DFT results

| formula | system | method | remark | result |
|---|---|---|---|---|
| bare (111) face of copper | reaction HfCp(NMe2)3 → C11H22HfN3* + H* (by C-H scission; HfCp(NMe2)3 = (cyclopentadienyl)tris(dimethylamido)hafnium) at a full inhibitor layer of 1,3-dimethylimidazol-2-ylidene (bound by IMe → C5H7N2* + ½ H2; 3.4 per nm²), 1.48 nm² supercell | r2SCAN+rVV10 | not checked against measurements; a product has no bond to the surface, and might desorb; the inhibitors move aside, over an unknown barrier | reaction energy (from the separated reactants to the adsorbed products) 0.43 eV |
| methylated amorphous SiO2 with 2.8 Si-CH3/nm² and 1.4 OH/nm² (model of SiOCH) | reaction BuPO3H2 → O2P(OH)Bu* + H* (by O-H scission, opening one of the surface's Si-O bonds; BuPO3H2 = butylphosphonic acid), 1.45 nm² supercell | optB88-vdW//r2SCAN+rVV10 | not checked against measurements; one patch of a glass that a learned potential made; the slab may have a lower form | reaction energy (from the separated reactants to the adsorbed products) -0.76 eV |
| elementary step Al(CH3CH(CH2)CH3)F* → CH3CH(CH2)CH3* + AlF* over NiAl(110) (Al/Ni-terminated) | - | r2SCAN+rVV10//rev-vdW-DF2 | this method puts whole depositions too far uphill | reaction energy (each species adsorbed separately) 0.71 eV |
| CH2CCH* -> CHCCH* + H* on PtSi(011) with Si termination, in the b < a < c setting | - | r2SCAN+rVV10//rev-vdW-DF2 | not checked against measurements | reaction energy (each species adsorbed separately) -0.60 eV |
| (CH3)2NNH2* dissociation to CH3N(CH2)NH2* + H* at the (111) surface of rhodium | - | optB88-vdW//rev-vdW-DF2 | not checked against measurements | reaction energy (each species adsorbed separately) -0.17 eV |
| the reaction N2H4* → NH2NH* + H* on Mo(110) precovered with 8.9 Cl per nm² | 1.12 nm² cell | r2SCAN+rVV10//rev-vdW-DF2 | not checked against measurements; the layer rearranges into a higher form than its reference, and a lower one may exist | reaction energy (each species adsorbed separately) -0.70 eV |
| TiN (100), bare | reaction MoO2Cl2 → MoO2Cl* + Cl* at a full inhibitor layer of diethyl sulfide (bound by Et2S → C2H5S* + C2H5*; 2.2 per nm²), 1.78 nm² supercell | r2SCAN+rVV10 | not checked against measurements | reaction energy (from the separated reactants to the adsorbed products) -3.32 eV |
| reaction Ir(cod)(Cp)* → Ir(Cp)* + cod* on Ir(111) | cod: 1,5-cyclooctadiene | optB88-vdW//rev-vdW-DF2 | this method puts whole depositions too far uphill | reaction energy (each species adsorbed separately) -1.99 eV |